First-principles data

LaScGe(11-21) surface (space group P-62m, hexagonal) by r2SCAN -> surface energy 1.05 J m-2
RaNi2P4 (space group Immm), (211) surface, no spin by r2SCAN -> surface energy 0.62 J m-2
α2-Au3Zn(210) surface by r2SCAN -> surface energy 0.94 J m-2
LiTa3Os4 (space group P4/mmm), (201) surface by r2SCAN -> surface energy 3.35 J m-2